Simulation summary

r2SCAN+rVV10, from the optical spectrum run on Ca2P (R-3m) finished: Drude plasma frequency = 2.32 eV
DFT-r2SCAN run on monoclinic LaTaO4 finished: shear modulus μ = 60 GPa, modulus of elasticity in tension = 157 GPa
DFT-HSE06 run on inverse spinel Mg2SnO4 (#74) finished: theoretical E_g^dir = 4.48 eV, theoretical energy gap including spin-orbit interaction = 4.48 eV
r2SCAN+rVV10 run on Zn3SbBr3 (#160) finished: Fröhlich polaron coupling constant α_e of conduction-band electrons = 1.60, electron Fröhlich polaron binding energy E_pol = 25.4 meV, average energy of the polar LO modes = 16 meV, ε_static (polaron model input) = 14.1
r2SCAN+rVV10 run on cubic SnTe finished: bulk elastic modulus = 47 GPa [measured: bulk modulus = 43.5 GPa (cubic, 300 K)]
HSE06+D3 run on HgHCO3 (#2) finished: formation energy from the elements = -1.06 eV per atom
DFT-PBEsol run on Na3SBr (#161) finished: minimum principal strain per unit electric field along the polar axis = -4.4 pC/N, maximum effective transverse piezoelectric coefficient e31,f = 0.16 C/m2, maximum piezoelectric energy-harvesting FOM (e31,f)²/(ε_0ε_r) = 0.3 GPa
an optimally tuned hybrid (PBE-based, with a spin-orbit correction) run on Rb2Se3 (#36) finished: theoretical energy difference ΔE_g between the smallest direct and fundamental band gaps using the optimally tuned (OT) hybrid = 0.08 eV